At the LAK on r²SCAN geometries level, an O atom (bonded to 1 In, 1 Ga and 1 Zn; 2.78 Å from the defect) at an O vacancy holding one H (charge -1; as H on metal; the missing O was bonded to 2 In and 1 Ga; nearest metals Ga at 1.9 Å, In at 2.0 Å, In at 3.1 Å, Zn at 3.1 Å and In at 3.8 Å) in amorphous InGaZnO4 of low density (4.75 g/cm³) (remark: such values missed their lab check; a learned potential made the glass; it may ionize in a larger cell; metals trap two of the electrons, and in HSE06 such forms are almost never as stable as charge +1) shows a nuclear quadrupole coupling constant C_Q of ¹⁷O of 4.88 MHz.